{"formula": "polar orthorhombic hafnium(IV) oxide", "sg": "Pca21", "case": "C atom occupying an O lattice site (CO), charge +3, spin 1/2, on the O site with 4 Hf at a mean 2.18 Å, about C1 symmetry, nucleus: Hf with 7 O at 2.03 to 2.28 Å, 4.77 Å from the atom with the most spin", "xc": "DD-PBE0 on HSE06 geometries", "remark": "the electron may be partly the host's own", "net spin on the atom (in its Voronoi cell) [electrons]": 0.004}
{"formula": "gaseous MoOClI", "case": "name: chloroiodooxomolybdenum", "xc": "binary-encounter-Bethe (BEB) theory on Hartree-Fock orbitals with an ωB97M-V threshold", "remark": "not checked against measurements; its ionization threshold is unsure; Hartree-Fock's electronic state may differ from DFT's", "peak total electron-impact ionization cross section [Å²]": 12.9, "electron energy at the peak of the ionization cross section [eV]": 70}
{"formula": "gas-phase reaction Al(N(CH3)2)(C2H5)2 → AlH(C2H5)2 + CH3NCH2", "xc": "transition-state theory on r2SCAN-D4//PBE0-D3(BJ) with Lindemann falloff", "remark": "the same calculation in ωB97M-V missed its lab check on main-group rates; the saddle lies below the separated products", "log10 of the rate constant in s⁻¹ (300 °C, in 100 Pa of N2)": -0.4}
{"formula": "hydroxylated α-Al2O3(0001), with 15.3 bridging OH per nm²", "case": "band of the symmetric C-H stretch of CH3 bonded to O (3 modes per cell) at the reacting site after the step O-H* + Hf(OMe)4 → O-Hf(OMe)3* + MeOH, 1.4 nm² cell", "xc": "PBEsol", "remark": "not checked against measurements; the product may have lower forms", "infrared intensity (per cell, field normal to the surface) [km/mol]": 130}
{"formula": "gas-phase reaction Ge(NMe2)4 + NH3 → Ge(NH2)(NMe2)3 + HNMe2", "xc": "ωB97M(2)//PBE0-D3(BJ)", "remark": "not checked against measurements", "reaction enthalpy at 298 K [kJ/mol]": 5.1}
{"formula": "SiGe (F-43m) with N on 6.25% of the Si sites (1.5×10²¹ cm⁻³)", "case": "ordered alloy, periodic array of neutral dopants, at the undoped r2SCAN lattice, no spin-orbit coupling", "xc": "TASK on r2SCAN geometries", "remark": "not checked against measurements", "shift of the valence band edge on doping (aligned at the host's cores) [eV]": -0.115, "spectral weight kept by the valence band edge [%]": 88, "share of the valence band edge on N [%]": 3.8}
{"formula": "alpha-gallium mononitride", "case": "Er atom occupying a Ga lattice site (ErGa), isotropic average, with 1e20 neutral defects per cm³", "xc": "PBEsol (partly with r2SCAN force constants) + T-matrix and Boltzmann transport", "remark": "the same calculation in r2SCAN missed its lab check; from a small supercell, whose images affect the defect strongly", "lattice thermal conductivity at 300 K (free paths limited by boundaries to 20 nm) [W/(m K)]": 16.4, "lattice thermal conductivity at 300 K (free paths limited by boundaries to 100 nm) [W/(m K)]": 35.2, "lattice thermal conductivity at 300 K (free paths limited by boundaries to 1000 nm) [W/(m K)]": 59.0}
{"formula": "bixbyite diindium trioxide", "case": "N atom occupying an O lattice site next to a N atom occupying an O lattice site (NO–NO), charge +3, spin 1/2, about C1 symmetry, nucleus: In with 5 O at 2.09 to 2.20 Å and 1 N at 2.45 Å, 3.25 Å from the atom with the most spin", "xc": "HSE06", "remark": "the isotropic part lacks core polarization", "isotropic ¹¹⁵In hyperfine coupling a [MHz]": 151, "axial ¹¹⁵In hyperfine coupling b (A∥ = a + 2b) [MHz]": 17.0}
{"formula": "dissociation of adsorbed (CH3)3CNH2 into adsorbed CH3C(CH2)(CH3)NH2 and H on Rh(111)", "xc": "rev-vdW-DF2", "remark": "not checked against measurements", "reaction energy (each species adsorbed separately) [eV]": -0.02}
{"formula": "a-TiO2 with an OH site density of 4.1 sites/nm²", "case": "reaction O-H* + MoCl5 → O-MoCl4* + HCl at a full inhibitor layer of butanethiol (bound by BuSH + OH* → C4H9S* + H2O; 2.7 per nm²), lateral cell area 1.46 nm², under 10 Pa of gas", "xc": "transition-state theory on optB88-vdW//r2SCAN+rVV10", "remark": "not checked against measurements; a lower path may exist; an unconfirmed saddle; one patch of a glass that a learned potential made; other bonds change too; with estimated vibrations", "log10 of the net rate per site in s⁻¹, ignoring competing reactions (250 °C)": -1.7, "log10 of the net rate per site in s⁻¹, ignoring competing reactions (400 °C)": -0.9, "log10 of the net rate per site in s⁻¹, ignoring competing reactions (550 °C)": -1.0}
{"formula": "gas-phase reaction ReO3Me → ReO2Me + O", "xc": "r2SCAN-D4//PBE0-D3(BJ)", "remark": "not checked against measurements; a ground state's spin is unsure", "bond dissociation enthalpy at 298 K [kJ/mol]": 671.1}
{"formula": "amorphous SiO2 with 4.1 OH per nm²", "case": "reaction OH* + FC6H4NH2 → C6H5FN* + H2O, 1.45 nm² cell, gas at 10 Pa", "xc": "transition-state theory on optB88-vdW//r2SCAN+rVV10", "remark": "r2SCAN+rVV10 missed its lab check on sticking probabilities; one patch of a glass that a learned potential made; the slab has a lower form", "Arrhenius activation energy of the reaction from the adsorbed state (250 °C) [eV]": 1.60, "log10 of the rate constant of the reaction from the adsorbed state in s⁻¹ (250 °C)": -2.8, "log10 of the reverse rate constant in s⁻¹ (250 °C)": 3.8, "log10 of the reaction probability per collision (250 °C)": -9.1}
{"formula": "co-substituted orthorhombic HfO2 (space group Pbcn, No. 60) with cation-site occupancies of 12.5% Gd and 6.25% Ti and 3.12% of the O sublattice unoccupied to balance the charge", "case": "unstressed, disorder represented by a single Hf26Gd4Ti2O62 quasirandom cell", "xc": "r2SCAN+rVV10", "mean Bader charge of Gd [e]": 2.23, "mean Bader charge of Hf [e]": 2.72, "mean Bader charge of Ti [e]": 2.33, "mean Bader charge of O [e]": -1.36}
{"formula": "gas-phase DI process e⁻ + Si(OH)3 → 2e⁻ + Si(OH)2⁺ + OH", "xc": "PBE0-D3(BJ)//ωB97X-D3(BJ)", "remark": "not checked against measurements", "thermochemical threshold energy at 0 K [eV]": 12.38}
{"formula": "Ru", "sg": "P63/mmc", "case": "jump of one solute Ni atom into a neighboring Ru vacancy, 2.64 Å jump with fractional vector 0.33, 0.67, 0.5", "xc": "r²SCAN", "remark": "not checked against measurements; not relaxed in its magnetic state", "energy barrier [eV]": 1.64}
{"formula": "SiC (polytype 3C, space group F-43m, dopant B, Si-site dopant occupancy 3.12%, concentration 1.5×10²¹ cm⁻³)", "case": "periodic dopants in the neutral charge state, lattice vectors of the r2SCAN-relaxed undoped host, spin-orbit effects omitted", "xc": "r²SCAN", "remark": "not checked against measurements", "band velocity relative to the undoped band's (corrected for the array's band folding, at the Fermi surface)": 1, "spectral weight kept by the unfolded band (at the Fermi surface) [%]": 95, "share of the band on B (at the Fermi surface) [%]": 1.8, "share of the band on the replaced atom before doping (at the Fermi surface) [%]": 0.8}
{"formula": "alpha-titanium", "case": "diffusion of Ti-site Ga via Ti vacancies, path: the lowest for long-range travel within one plane", "xc": "PBEsol", "migration barrier [eV]": 0.79}
{"formula": "MoO(OH)N* on the Mo/N-terminated β-Mo2N(001) surface", "xc": "optB88-vdW//rev-vdW-DF2", "remark": "the same calculation in rev-vdW-DF2 missed its lab check", "formation energy (against Mo(s), NH3(g), H2O(g) and H2(g)) [eV]": -2.39}
{"formula": "Ir(111), with a quarter layer of O in fcc hollows (2×2)", "case": "surface O atom (bonded to 2 Ir, and to Si of the adsorbate; 0.5 Å above the adsorbate-free surface's top heavy atom) beside intact adsorbed SiH2, coverage 0.98 per nm²", "xc": "r2SCAN+rVV10", "remark": "at best metastable, as a reacted form is lower; a bond of the surface opens", "bond length O-Ir [Å]": 2.18, "bond length O-Si (to the adsorbate) [Å]": 1.70}
{"formula": "polar orthorhombic (Pca21) ZrO2 with Al on 3.12% of the cation sites, Sc on 3.12% of the cation sites and compensating vacancies on 1.56% of the O sites", "case": "stress-free, one quasi-random Zr30AlScO63 cell, uniform polarization reversal with oxygen crossing the cation planes, through Pbcm", "xc": "r²SCAN", "remark": "the same calculation in r2SCAN+rVV10 missed its lab check; real films switch at far lower fields", "intrinsic coercive field from the path's steepest slope (forward) [MV/cm]": 13.4, "intrinsic coercive field from the path's steepest slope (backward) [MV/cm]": 13.8}
{"formula": "Si-Br cleavage in SiH2(SiH3)-Br by F⁻ (halogen-etched Si cluster model, aqueous)", "case": "3 extra explicit H2O, [etchant] = 1 M, associative pathway", "xc": "LC-ωPBE-D3(BJ)/SMD//B3LYP-D4", "remark": "this method missed its lab check; rough, as its top isn't a saddle", "Gibbs energy barrier at 25 °C (largest rise from the reactants or any minimum reached first) [kJ/mol]": 34.0, "log10 of the Eyring rate per bond in s⁻¹ (25 °C, 1 mol/L of etchant)": 6.8}
{"formula": "Ir adatom on IrSi(011) (MnP-type, Si-terminated)", "case": "bulk-terminated, minimum-surface-energy termination", "xc": "r2SCAN + transition-state theory with r2SCAN vibrations", "remark": "this method missed its lab check on pure metals' adatoms; the perfect crystal would probably distort at 0 K; a lower path may exist; uses lower magnetic states in which it wasn't relaxed; the crystal distorts easily, so it may depend on the cell", "log10 of the defect's own diffusion coefficient in cm²/s at 300 °C (along [100])": -16.7}
{"formula": "reaction MoF2Cl4⁺(g) → MoF2Cl3(g) + Cl⁺(g)", "xc": "ωB97M-V//ωB97X-D3(BJ)", "remark": "not checked against measurements; far from the other functionals", "dissociation energy at 0 K [eV]": 3.88}
{"formula": "bare Cu(111)", "case": "(cyclopentadienyl)tris(dimethylamido)hafnium adsorbed on a full inhibitor layer of diethyl sulfide (bound by Et2S → C4H9S* + ½ H2; 2.7 per nm²), less one molecule per cell,, 1.48 nm² cell", "xc": "rev-vdW-DF2//r2SCAN+rVV10", "remark": "not checked against measurements", "molecular adsorption energy (negative if bound) [eV]": -0.80}
{"formula": "clean Si(001)-2×1, with one Ge atom just under the site", "case": "reaction AsH3(g) → AsH2* + H* (dissociative adsorption) at the two atoms of one dimer (bare Si and bare Si), 2.36 nm² cell", "xc": "r2SCAN+rVV10", "remark": "this method missed its lab check on barriers", "activation barrier (from the adsorbed state) [eV]": 0.58, "transition-state energy (relative to the separated reactants) [eV]": -0.45, "reverse barrier [eV]": 2.10}
{"formula": "N_O defect in a-In-Ga-Zn-O with a cation ratio of In:Ga:Zn = 2:1:3", "case": "O site, d(O–Zn) = 1.94, 1.97 Å and d(O–In) = 2.12, 2.27 Å in the pristine structure", "xc": "DD-PBE0", "remark": "a learned potential made the glass; not checked against measurements, and a related check on crystals missed; a single hole may be bound too weakly; one site in one model", "transition level below conduction band (+1/0) [eV]": 1.12, "transition level below conduction band (0/-1) [eV]": 1.15, "transition level above valence band (+1/0) [eV]": 1.90, "transition level above valence band (0/-1) [eV]": 1.87}
{"formula": "Ni(tmeda)Cl adsorbed on Al/Ni-terminated NiAl(110)", "case": "tmeda: tetramethylethylenediamine", "xc": "RPBE//rev-vdW-DF2", "remark": "the same calculation in rev-vdW-DF2 missed its lab check; some starts fell apart, so it may be short-lived", "formation energy (against Ni(s), CH4(g), NH3(g), HCl(g) and H2(g)) [eV]": 6.77}
{"formula": "gaseous TiClI", "case": "name: chloroiodotitanium", "xc": "ωB97M-V//ωB97X-D3(BJ)", "Ti 3d share of the orbital emptied by vertical ionization [%]": 62, "Ti 4s share of the orbital emptied by vertical ionization [%]": 30, "root-mean-square radius of the orbital emptied by vertical ionization [Å]": 1.4}
{"formula": "CaF2(111)", "case": "reaction Ca* + 2 F* + NH3(g) → Ca vacancy + CaF2(NH3)(g) at a top Ca atom (originally bonded to 7 F), lateral cell area of 1.52 nm²", "xc": "ωB97M-V//r2SCAN+rVV10", "remark": "not checked against measurements", "overall reaction energy per atom removed [eV]": 5.69}
{"formula": "gas-phase reaction AlH(CH3)F → Al(CH3)F + H", "xc": "a collision-limit estimate on r2SCAN-D4//PBE0-D3(BJ) with Lindemann falloff", "remark": "not checked against measurements", "log10 of an upper bound on the rate constant in s⁻¹ (300 °C, in 100 Pa of N2)": -14.5}
{"formula": "amorphous InGaZnO4 quenched at 270 K/ps", "case": "O atom (bonded to 3 In and 1 Zn; 2.92 Å from the defect) at interstitial H (charge +1; as a hydroxyl; nearest metals Zn at 2.4 Å, Zn at 2.5 Å, Zn at 2.6 Å, Ga at 2.6 Å and In at 2.6 Å)", "xc": "HSE06 on r2SCAN geometries", "remark": "such values missed their lab check; a learned potential made the glass", "quadrupole coupling C_Q of ¹⁷O [MHz]": 2.64}
{"formula": "single Al adatom on Si(111), with one CH3 on each top Si atom", "case": "unreacted on the surface", "xc": "rev-vdW-DF2", "remark": "the same calculation in r2SCAN+rVV10 missed its lab check", "binding energy against the free atom (positive if bound) [eV]": 0.24}